First-principles data

MoCuGeP$_{3}$ in P3m1, No. 156 by HSE06 hybrid DFT => calculated band gap E$_{g}$ 0.00 eV
BiNi$_{3}$O$_{6}$ in Pbcm, No. 57 by r2SCAN+U+rVV10 => atomic volume 10.3 Å³ per atom
Ti$_{3}$CrC$_{4}$ in Pm$\bar{3}$m, No. 221, double counting: fixed, bands: r2scan, kelvin: 600 by r2SCAN+DMFT at 600 K with a fixed double counting, paramagnetic => energy gap from paramagnetic DMFT 0.0 eV, max. long-lived local moment m$_{z}$ (DMFT, PM phase) 0.95 Bohr magnetons, largest instantaneous local magnetic moment along one axis from DMFT 2.09 Bohr magnetons
K$_{6}$BeSi$_{8}$ in Pa$\bar{3}$, No. 205 by r2SCAN meta-GGA => E$_{form}$ -0.06 eV atom⁻¹
Rh$_{2}$WO$_{6}$ in P4$_{2}$/mnm, No. 136 by HSE06 hybrid DFT => atomic volume 10.7 Å³ per atom
LiNdCu2O4 in P42/mmc by r2SCAN meta-GGA => density 6.24 g/cm^3, decomposition energy (negative if stable) 47 meV atom⁻¹
BiCu3O4 in P1 by r2SCAN+rVV10 => maximum local moment m$_{max}$ 0.58 Bohr magnetons, saturation magnetization 0.00 T, modulus of the electron spin polarization P(E$_{F}$) 0.00 %, energy change from FM to the most stable non-FM ordering -28 meV per magnetic atom
MnNi$_{2}$ in Immm, No. 71 by r2SCAN meta-GGA => decomposition energy (negative if stable) 105 meV atom⁻¹, N(E$_{F}$) 0.90 per eV per atom
CaZn3S4 in P-421m by r2SCAN meta-GGA => atomic volume 20.7 Å³ per atom
ZnMnCrTe$_{3}$ in Pm, No. 6 by r2SCAN+rVV10 => atomic volume 25.4 Å³ per atom
Mn$_{2}$P (dimanganese phosphide) in Cmcm, No. 63 by r2SCAN meta-GGA => density 6.10 g/cm^3, decomposition energy (negative if stable) 220 meV atom⁻¹, cohesive energy of the solid 3.61 eV atom⁻¹, N(E$_{F}$) 0.54 per eV per atom [experiment: Mn2P (Fe2P type, P-62m): density 6.32 g/cm³]
K$_{2}$TlInO$_{4}$ in R$\bar{3}$m, No. 166 by HSE06 hybrid DFT => calculated minimum direct energy gap 2.56 eV, calculated fundamental gap including spin–orbit effects 2.52 eV
ZnGeO$_{2}$ in Pca2$_{1}$, No. 29 by r2SCAN meta-GGA => E$_{form}$ -1.49 eV atom⁻¹
TiTcO$_{4}$ in C2/m, No. 12 by r2SCAN+U => atomic volume 10.7 Å³ per atom
Fe$_{18}$Al$_{20}$Si in P2/m, No. 10 by r2SCAN meta-GGA => magnetic moment per atom 0.00 Bohr magnetons per atom
Mn$_{7}$OF$_{18}$ in P$\bar{1}$, No. 2 by r2SCAN+U+rVV10 => maximum local moment m$_{max}$ 4.16 Bohr magnetons, saturation magnetization 0.00 T
(21$\bar{3}$4)-oriented Sc$_{3}$VO$_{6}$ surface in R$\bar{3}$, No. 148 by r2SCAN meta-GGA => IP 3.27 eV
Ca$_{3}$Zr$_{4}$As$_{3}$ in Cmcm, No. 63 by r2SCAN meta-GGA => density 5.02 g/cm^3, decomposition energy (negative if stable) 72 meV atom⁻¹, cohesive energy of the solid 4.72 eV atom⁻¹, N(E$_{F}$) 0.31 per eV per atom
Sr$_{3}$MnGe$_{4}$As$_{2}$ in P$\bar{3}$m1, No. 164 by r2SCAN meta-GGA => bulk modulus B 49 GPa
BiCuVO$_{6}$ in P$\bar{1}$, No. 2 by r2SCAN+rVV10 => density 6.30 g/cm^3, decomposition energy (negative if stable) 83 meV atom⁻¹, cohesive energy of the solid 4.74 eV atom⁻¹
FeWCl5 in Ama2 by r2SCAN+U+rVV10 => magnetic moment per atom 0.00 Bohr magnetons per atom
Sb in Cmce, (011) surface by r2SCAN+D4 => surface energy 0.28 J/m2
Ti$_{3}$Te$_{7}$ in P2$_{1}$/m, No. 11 by r2SCAN+rVV10 => density 6.18 g/cm^3, decomposition energy (negative if stable) 21 meV atom⁻¹, cohesive energy of the solid 3.95 eV atom⁻¹, N(E$_{F}$) 0.43 per eV per atom
C15 LaRu2 in Fd-3m by r2SCAN meta-GGA (remark: the magnetic order is undecided) => maximum local moment m$_{max}$ 0.19 Bohr magnetons, saturation magnetization 0.07 T, modulus of the electron spin polarization P(E$_{F}$) 44 %, energy change from FM to the most stable non-FM ordering 1.2 meV per magnetic atom
MnFeO$_{3}$ in Ibca, No. 73 by r2SCAN+U => atomic volume 10.5 Å³ per atom
Bi$_{2}$MoO$_{5}$ in P2$_{1}$/c, No. 14 by r2SCAN+rVV10 => density 8.41 g/cm^3, decomposition energy (negative if stable) 71 meV atom⁻¹, cohesive energy of the solid 4.82 eV atom⁻¹, N(E$_{F}$) 0.15 per eV per atom
Fe$_{9}$Sn in R$\bar{3}$m, No. 166 by r2SCAN meta-GGA => E$_{form}$ 0.23 eV atom⁻¹
Hg2Te in P6/mmm by r2SCAN+rVV10 => density 10.15 g/cm^3, decomposition energy (negative if stable) 252 meV atom⁻¹, cohesive energy of the solid 1.19 eV atom⁻¹, N(E$_{F}$) 0.74 per eV per atom
Mo$_{4}$B in Cmcm, No. 63 by r2SCAN meta-GGA => density 9.52 g/cm^3, decomposition energy (negative if stable) 120 meV atom⁻¹, cohesive energy of the solid 5.83 eV atom⁻¹, N(E$_{F}$) 0.57 per eV per atom
Y6B in R-3 by r2SCAN meta-GGA => maximum local moment m$_{max}$ 0.14 Bohr magnetons, saturation magnetization 0.00 T, modulus of the electron spin polarization P(E$_{F}$) 0.00 %
VCoPd in I4mm, No. 107 by r2SCAN meta-GGA => atomic volume 13.1 Å³ per atom
K$_{7}$Na$_{7}$Ta$_{2}$Nb$_{12}$O$_{28}$ in P$\bar{3}$, No. 147 by r2SCAN+rVV10 => E$_{form}$ -2.47 eV atom⁻¹